Calculated properties

At the r2SCAN + transition-state theory with r2SCAN vibrations level, the Nb adatom on NbSi2(11-20) (C40 structure, Nb/Si termination) (unreconstructed surface, lowest-energy termination) (remark: this method missed its lab check on pure metals' adatoms; a lower path may exist; uses lower magnetic states in which it wasn't relaxed; this ideal face wouldn't be stable in equilibrium) shows a log10 of the defect diffusion coefficient in cm²/s at 300 °C perpendicular to [001] of -23.6, a log10 of the surface mass-transport diffusivity δD (cm³/s) at 100 °C across [001], stoichiometric crystal of -59.4, a log10 of the surface mass-transport diffusivity δD (cm³/s) at 300 °C across [001], stoichiometric crystal of -41.8 and a log10 of the surface mass-transport diffusivity δD (cm³/s) at 400 °C across [001], stoichiometric crystal of -36.9.

At the PBEsol + transition-state theory with r2SCAN vibrations level, the Ta-site vacancy at the Si/Ta-terminated (11-20) facet of TaSi2 (C40) (unreconstructed surface, lowest-energy termination) (remark: the same calculation in r2SCAN missed its lab check on pure metals' adatoms; a lower path may exist; a lower form of the defect may exist; this ideal face wouldn't be stable in equilibrium) shows a log10 of the surface-defect hopping diffusivity in cm²/s at 300 °C, parallel to [001] of -35.9.

According to r2SCAN + transition-state theory with r2SCAN vibrations, an aluminum interstitial in TiAl3 (I4/mmm, No. 139) (Al3Ti-type structure) (remark: this method missed its lab check on diffusion in compounds) has a log₁₀(Dd / cm² s⁻¹) of the defect itself at 300 °C, perpendicular to the c axis of -11.9.

According to RPBE + transition-state theory with r2SCAN vibrations, a gold monovacancy in Al2Au (Fm-3m, No. 225) (remark: the same calculation in r2SCAN missed its lab check on diffusion in compounds) has a log10 Dd (Dd in cm²/s, diffusivity of the defect itself, T = 300 °C) of -14.2.

At the r2SCAN + transition-state theory with r2SCAN vibrations level, interstitial Al in Al3Nb (I4/mmm) (D022 structure) (remark: this method missed its lab check on diffusion in compounds) shows a log₁₀(Dd / cm² s⁻¹) of the defect itself at 300 °C, perpendicular to the c axis of -12.4.

At the PBEsol + transition-state theory with r2SCAN vibrations level, an aluminum monovacancy in Mo3Al8 (C2/m, No. 12) (unit cell angle β = 101°) (remark: the same calculation in r2SCAN missed its lab check on diffusion in compounds; the path runs obliquely to this direction) shows a log10 of the defect diffusion coefficient along the c axis in cm²/s at 300 °C of -11.9.

At the RPBE + transition-state theory with r2SCAN vibrations level, Si–vacancy pair on the Pd sublattice in Pd2Si (P-62m, No. 189) (remark: the same calculation in r2SCAN missed its lab check on diffusion in compounds; its lowest form is 2 × Pd vacancy plus Si interstitial; the vibrations may not be converged with the k-points; a lower path may exist; may depend on the cell's size; the crystal distorts easily, so it may depend on the cell; may be far off, as the crystal is nearly unstable) shows a log10 of the defect diffusion coefficient along the c axis in cm²/s at 300 °C of -11.8.

At the PBEsol + transition-state theory with r2SCAN vibrations level, a silicon monovacancy in Ta2Si (I4/mcm, No. 140) (remark: the same calculation in r2SCAN missed its lab check on diffusion in compounds) shows a log10 of the defect diffusion coefficient along the c axis in cm²/s at 300 °C of -14.6.